DFT results

r2SCAN+rVV10 predicts that CaTlRbI4 (space group No. 107) has a minimum Ca–I interatomic distance of 3.00 Å, a minimum Tl–I interatomic distance of 3.32 Å and a minimum Rb–I interatomic distance of 3.48 Å.

DFT-r2SCAN gives Al3Zn8La3 (space group No. 71) a 5d-projected local density of states at the Fermi level per eV per lanthanum atom of 1.24, a 4f-projected local density of states at the Fermi level per eV per lanthanum atom of 0.096, a 3d-projected local density of states at the Fermi level per eV per zinc atom of 0.013 and a 3p-projected local density of states at the Fermi level per eV per aluminum atom of 0.37.

DFT-r2SCAN predicts that Cu2SrS2 (space group No. 70) has a zz component of the Sr electric-field-gradient tensor in its principal axis system of 3.27 ×10²¹ V/m², an EFG asymmetry parameter η at the Sr site of 0.91, a magnitude of CQ(Sr) of 24.1 MHz, a highest ν_NQR(Sr) of 3.74 MHz, a zz component of the Cu electric-field-gradient tensor in its principal axis system of -2.68 ×10²¹ V/m² and an EFG asymmetry parameter η at the Cu site of 0.82.

DFT-r2SCAN gives Rh2CaSiP (space group No. 107) a bulk modulus of 136 GPa.